Crystal	System	Functional	Remark	C_Q (e²qQ/h) of ¹⁷O [MHz]
a-InGaZnO4 (low density, 5.53 g/cc)	O atom (bonded to 2 In and 2 Zn; 3.15 Å from the defect) at interstitial H (charge +1; as a hydroxyl; nearest metals Zn at 2.3 Å, Ga at 2.5 Å, In at 2.6 Å, Zn at 2.8 Å and In at 2.9 Å)	LAK on r2SCAN geometries	such values missed their lab check; a learned potential made the glass	1.58